crystal  space group  case  theory  remark  result
amorphous In-Zn oxide (In:Zn = 2:1)  -  Zn atom (bonded to 4 O; 3.98 Å from the defect) at an O vacancy holding one H (charge +1; as H on metal; the missing O was bonded to 3 In; nearest metals In at 2.0 Å, In at 2.1 Å, In at 2.8 Å, In at 3.3 Å and In at 3.7 Å)  r²SCAN  such values missed their lab check; a learned potential made the glass  ⁶⁷Zn quadrupole coupling constant (C_Q) -24.6 MHz; asymmetry parameter η of the electric field gradient tensor 0.34
reaction Al(CF₃)(g) + e⁻ → Al⁺(g) + CF₃⁻(g) + e⁻  -  -  CCSD(T)//ωB97X-D3(BJ)  not checked against measurements  thermochemical threshold E_th(0 K) 7.30 eV
Ge-H scission by H2O (aq., Ge(SiH₃)F₂-H cluster for SiGe)  -  associative mechanism, in pure water, 3 extra water molecules treated explicitly  ωB97M-V/SMD//B3LYP-D4  this method missed its lab check  ΔG(separated reactants → reactant complex) at 25 °C 18.4 kJ mol⁻¹; activation free energy ΔG‡ from the isolated reactants to TS1 at 25 °C (H transfer with formation of the Ge-O bond) 59.5 kJ mol⁻¹; G(adduct intermediate) − G(separated reactants) at 25 °C 34.1 kJ mol⁻¹; ΔG(separated reactants → TS2) for Ge–H bond cleavage with transfer of H at 25 °C 118.9 kJ mol⁻¹; G_rel of the product complex (25 °C, reference: infinitely separated reactants) 0.6 kJ mol⁻¹
S at the coincidence interface of Ru(0001) with Al-terminated α-Al2O3(0001)  -  solute coverage 1 atom per 0.76 nm², 3:1 coincidence cell, 30° rotation, Al₂O₃ strained -1.6% and -1.6%  r²SCAN  not checked against measurements; an idealized interface, with no sites tried inside the Al2O3; the cell's two interfaces act on each other across the thin layer; a lower structure may exist  solute binding energy at the most stable site relative to a substitutional site in bulk Ru, negative if bound -1.72 eV
hydroxylated monoclinic ZrO2(-111), with 4.5 bridging OH per nm²  -  pyridine adsorbed, 1.33 nm² cell  transition-state theory on rev-vdW-DF2//r²SCAN+rVV10  not checked against measurements; includes a rearrangement of the surface  activation energy for molecular desorption from the Arrhenius equation at 250 °C 1.00 eV; log10 of the rate coefficient for molecular desorption in s⁻¹ at 150 °C 5.1; log10 of the rate coefficient for molecular desorption in s⁻¹ at 250 °C 7.4; log10 of the rate coefficient for molecular desorption in s⁻¹ at 350 °C 8.9; log10 of the rate coefficient for molecular desorption in s⁻¹ at 450 °C 10.0
silver  Fm3̄m  H hopping between interstitial positions, over-barrier hopping only  RPBE + harmonic transition-state theory on rescaled r²SCAN geometries and vibrations  the same calculation in r2SCAN missed its lab check on activation energies  log10 of the diffusion coefficient in m²/s at 100 °C -9.0; log10 of the diffusion coefficient in m²/s at 400 °C -8.0; log10 of the diffusion coefficient in m²/s at 800 °C -7.5; apparent activation energy of the diffusion coefficient at 400 °C 0.17 eV; log₁₀[D₀/(m² s⁻¹)] at 400 °C -6.7
zincblende GeSi  -  point defect Crᵢ  DD-RSH-CAM  a lower state may be missing; a less sure level; may be too deep; less sure for a partly filled d or f shell; this method missed its lab check  ε(0/+) − E_v 0.98 eV; E_c − ε(0/+) 0.03 eV
half-monolayer (2×1) phase of O in triply coordinated sites on Mo(110)  -  C atom (bonded to H and 2 C, and to 2 Mo of the surface) of intact adsorbed (benzene)(1,3-cyclohexadiene)ruthenium, adsorbed at a surface density of 0.89 × 10¹⁴ per cm²  r²SCAN ΔSCF on r²SCAN+rVV10 geometries  not checked against measurements; partly dissociated, with a bond stretched by over 18%; at best metastable, as a reacted form is lower  core-level C 1s binding-energy shift (relative to C bonded to H, 2 C and Ru in gaseous Ru(C6H6)(chd), 1.42, 1.42 and 2.21 Å from its heavy neighbours, after adding the adsorbate-free surface's work function) -1.22 eV; initial-state part of the C 1s shift (relative to C bonded to H, 2 C and Ru in gaseous Ru(C6H6)(chd), 1.42, 1.42 and 2.21 Å from its heavy neighbours, after adding the adsorbate-free surface's work function) 1.10 eV; final-state (screening) part of the C 1s shift (relative to C bonded to H, 2 C and Ru in gaseous Ru(C6H6)(chd), 1.42, 1.42 and 2.21 Å from its heavy neighbours, after adding the adsorbate-free surface's work function) -2.32 eV
nickel  Fm3̄m  pure shear stress on the (110) plane in the [11̄0] direction  GGA-PBEsol  -  change in volume when sheared to 1.4% strain 0.0 %; change in volume when sheared to 3.5% strain 0.1 %; change in volume when sheared to 7% strain 0.2 %; change in volume when sheared to 10.5% strain 0.3 %; change in volume when sheared to 14% strain 0.5 %; change in volume when sheared to 17.5% strain 0.6 %
crystalline Si₃Ge (P-4m2) with 1.9×10²⁰ cm⁻³ of B impurities at 1.56% Ge-site occupancy  -  ordered alloy, neutral dopants in a periodic supercell, undoped r2SCAN lattice parameters, without SOC  r²SCAN  the same calculation in HSE06 missed its lab check  free-hole optical mass m_opt 0.318 m0; unscreened Drude plasma energy 0.904 eV
gas-phase reaction Si(CH3)3(OC(CF3)(CHC(CF3)(O))) → Si(CH3)3(OH) + CF3CCC(CF3)O  -  -  ωB97M-V//PBE0-D3(BJ)  not checked against measurements  enthalpy change for the reaction at 298 K 189.5 kJ mol⁻¹
niobium phosphide  I4₁md  free-standing [100] nanowire (d = 1.21 nm), periodic Nb₁₂P₁₂ cell of 24 atoms, current parallel to the wire, at 300 K  RPBE on rescaled r²SCAN geometries  not checked against measurements  ballistic conductance G_b with E_F shifted by -0.2 eV 4.64 G₀; ballistic conductance G_b with E_F shifted by -0.1 eV 5.27 G₀; ballistic conductance G_b with E_F shifted by +0.1 eV 6.72 G₀; ballistic conductance G_b with E_F shifted by +0.2 eV 6.72 G₀
homogeneous gas reaction SiH₂Cl₂ + SiF₂ → SiHCl₂SiHF₂ (bond insertion)  -  -  ωB97X-D3(BJ)  -  interatomic distance of the former Si–H bond in the product 3.22 Å; Mayer bond order of the broken Si-H bond in the product 0.00; Si-Si distance (new bond in the product) 2.33 Å; Si-Si Mayer bond order (new bond in the product) 0.90; r(Si–H) for the bond formed in the product 1.48 Å; Mayer bond index for the Si-H bond formed in the product 0.94
non-polar orthorhombic (Pbcn) HfO2 with uncompensated vacancies on 3.12% of the O sites  -  clamped to the polar phase's (001) plane at 0% biaxial strain, in its own lowest orientation, Hf32O62 cell  r²SCAN  not checked against measurements  smallest pseudocubic lattice constant 5.028 Å; intermediate pseudocubic lattice parameter 5.245 Å; longest pseudocubic lattice constant 5.615 Å
Ruddlesden-Popper Ba3Ti2O7  -  (001) film at -2% biaxial strain, space group I4/mmm  GGA-PBEsol  not checked against measurements  lowest zone-centre optical mode frequency (24-atom cell, LO–TO splitting neglected) 76 cm⁻¹; max. optical phonon freq. at Γ (24-atom cell, no NAC) 770 cm⁻¹
reaction SiHI(a) → SiI(a) + H(a) on RhSi(011) in the MnP structure with Si termination (axes b < a < c)  -  -  r²SCAN+rVV10//rev-vdW-DF2  the same calculation in rev-vdW-DF2 missed its lab check  activation energy from the adsorbed reactant 0.41 eV